compound & symmetry & system & functional & result \\
\hline
Zr2NO & R-3m & at 7.5 GPa & WC & density of states within about 0.2 eV of the Fermi energy 0.376 states/eV per atom; mean Fermi velocity ⟨v_F⟩ 7.619 10⁵ m/s \\
C5HfNb2Ta2 & R-3m & under biaxial strain of -1.5% in the (0001) plane & WC & density of states within about 0.2 eV of the Fermi energy 0.283 states/eV per atom \\
CrNiSe2 & P-3m1 & ε_[1-100] = -0.8%, uniaxial & r2SCAN & density of states within about 0.2 eV of the Fermi energy 0.294 states/eV per atom; spin polarization around the Fermi energy 97.40 %; maximum site-projected spin moment 2.993 μB \\
L21 AlNbRu2 & - & at 3 GPa & r2SCAN & density of states within about 0.2 eV of the Fermi energy 0.043 states/eV per atom \\